Simulation summary

crystal & case & functional & remark & result \\
\hline
Si(110), with one H on each top Si atom & ordered monolayer of the alkyne C14H26 (Si-H* + R-C≡CH → Si-CH=CHR*, R = dodecyl) & r2SCAN+rVV10 on rev-vdW-DF2 geometries & not checked against measurements; a small difference, which magnifies errors & differential reaction energy per molecule from 3.19 to 4.79 molecules/nm² (negative = favorable) -2.9 eV \\
bare tetragonal SrTiO3(001), TiO2-ended & ordered monolayer of the thiol C8H18S (R-SH → RS* + H*, R = octyl, H* on a surface anion) & BEEF-vdW on rev-vdW-DF2 geometries & not checked against measurements; a small difference, which magnifies errors; at one density or more, protons moved, so the layer isn't quite the equation's product & differential reaction energy per molecule from 3.30 to 4.95 molecules/nm² (negative = favorable) -0.9 eV \\
pristine (110) surface of rutile GeO2 & ordered monolayer of the thiol C10H5F17S (R-SH → RS* + H*, R = 1H,1H,2H,2H-perfluorodecyl, H* on a surface anion) & rev-vdW-DF2 & not checked against measurements; sensitive to the slab's thickness; a small difference, which magnifies errors & differential reaction energy per molecule from 2.24 to 2.80 molecules/nm² (negative = favorable) -2.2 eV; differential reaction energy per molecule from 2.80 to 3.74 molecules/nm² (negative = favorable) -0.9 eV \\
pristine Cu(110) & ordered monolayer of the phosphonic acid C6H7O3P (R-PO(OH)2 → RPO3H* + ½ H2, R = phenyl) & rev-vdW-DF2 & not checked against measurements; a thicker slab binds a little more weakly; a small difference, which magnifies errors & differential reaction energy per molecule from 3.19 to 3.72 molecules/nm² (negative = favorable) -3.2 eV \\
bare wurtzite ZnO(10-10) & ordered monolayer of the phosphonic acid C12H27O3P (R-PO(OH)2 → RPO3H* + H*, R = dodecyl, H* on a surface anion) & optB88-vdW on rev-vdW-DF2 geometries & not checked against measurements; a small difference, which magnifies errors & differential reaction energy per molecule from 2.39 to 2.98 molecules/nm² (negative = favorable) -4.5 eV \\
bare anatase TiO2(101) slab & ordered monolayer of the carboxylic acid C12H22O2 (R-COOH → RCOO* + H*, R = undec-10-enyl, H* on a surface anion) & optB88-vdW on rev-vdW-DF2 geometries & not checked against measurements; a small difference, which magnifies errors & differential reaction energy per molecule from 2.58 to 3.45 molecules/nm² (negative = favorable) -2.7 eV; differential reaction energy per molecule from 3.45 to 5.17 molecules/nm² (negative = favorable) -2.3 eV \\
bare RuAl(110) & ordered monolayer of the phosphonic acid C6H7O3P (R-PO(OH)2 → RPO3H* + ½ H2, R = phenyl) & rev-vdW-DF2 & not checked against measurements; r2SCAN+rVV10's magnetism here may be an artefact; a small difference, which magnifies errors; at one density or more, a ring has leant over, and binds through its carbons & differential reaction energy per molecule from 3.19 to 3.99 molecules/nm² (negative = favorable) -1.6 eV \\
bare (10-10)-oriented AlN surface & ordered monolayer of the phosphonic acid C11H23O3P (R-PO(OH)2 → RPO3H* + H*, R = undec-10-enyl, H* on a surface anion) & optB88-vdW on rev-vdW-DF2 geometries & not checked against measurements; a small difference, which magnifies errors; at one density or more, protons moved, so the layer isn't quite the equation's product & differential reaction energy per molecule from 2.59 to 3.24 molecules/nm² (negative = favorable) -8.1 eV \\